First-principles data

The reaction C2H4(g) → C2H4* (addition to dangling bonds; one C atom bonds to each site) at the two atoms of one dimer (bare Ge and bare Ge) on otherwise H-terminated Si(001)-(2×1) (cell cross-section 2.36 nm² parallel to the surface) was studied in transition-state theory on r2SCAN+rVV10 (remark: this method missed its lab check on barriers), where its log10 of the reaction rate per free site in s⁻¹ from the gas at 1 Torr and 400 °C equals 4.2, its log10 of the reaction rate per free site in s⁻¹ from the gas at 1 Torr and 600 °C equals 3.7, its log10 of the reaction rate per free site in s⁻¹ from the gas at 1 Torr and 800 °C equals 3.4, its log10 of the reaction rate per free site in s⁻¹ from the gas at 1 Torr and 1000 °C equals 3.3, its log₁₀ of the first-order rate constant for reaction from the adsorbed state, in s⁻¹, at 400 °C equals 10.1 and its log₁₀ of the first-order rate constant for reaction from the adsorbed state, in s⁻¹, at 600 °C equals 10.6. The reaction Ge2H6(g) → GeH3* + GeH3* (dissociative adsorption) at the two atoms of the upper terrace's last dimer (bare Si and bare Si) on otherwise H-covered Si(001)-(2×1) with SB steps (rebonded) (cell cross-section 4.73 nm² parallel to the surface) was studied in transition-state theory on RPBE//r2SCAN+rVV10 (remark: r2SCAN+rVV10 missed its lab check on barriers), where its log10 of the reaction rate per free site in s⁻¹ from the gas at 1 Torr and 400 °C equals -3.2, its log10 of the reaction rate per free site in s⁻¹ from the gas at 1 Torr and 600 °C equals -2.0, its log10 of the reaction rate per free site in s⁻¹ from the gas at 1 Torr and 800 °C equals -1.3 and its log10 of the reaction rate per free site in s⁻¹ from the gas at 1 Torr and 1000 °C equals -0.8.